The reaction O-WF5* + H2O + H2O → O-WF4(OH)* + HF + H2O (co-reactant's ligand exchange; following O-H* + WF6 → O-WF5* + HF; the grafted W is bonded to one O of the surface) on α-cristobalite SiO2(101) with 4.9 single silanols per nm² (1.63 nm² cell) was studied in r2SCAN+rVV10, where its formed W-O bond length in the final state (FS) equals 1.85 angstrom.

The reaction WCl5 → WCl4* + Cl* (with one of the surface's O pulled off it and onto the W, so that the unit has no bond to the surface) on Cu2O(100) with 5.6 bridging OH per nm² (a model of copper's native oxide) (1.43 nm² cell) was studied in r2SCAN+rVV10 (remark: other bonds change too), where its final-state (FS) bond length of the new W–O bond equals 1.73 angstrom and its final-state (FS) bond length of the new Cl–Cu bond equals 2.14 angstrom.

Within r2SCAN+rVV10, the reaction O-H* + WF6 → O-WF5* + HF (first ligand exchange) on hydroxylated α-Al2O3(0001) surface (15.3 bridging OH nm⁻²) (1.37 nm² simulation cell) is found to have a formed W-O bond length in the final state (FS) of 1.78 angstrom.